DFT results

* interstitial F at the coincidence interface of B20 CoSi(001) with Ru(0001), one solute atom per 0.96 nm², matched at 5:15 surface cells, rotated by 11.6°, Ru strained by 2.5% and -1.4%: DFT (r2SCAN) (remark: not checked against measurements; an idealized interface, with no sites tried inside the Ru; r2SCAN probably overstates its magnetism; may not be fully relaxed; the host has moments that may be an artifact; the interface was relaxed in a higher electronic state) E_seg at the most stable site, relative to a bulk CoSi interstitial site (negative = bound) -2.83 eV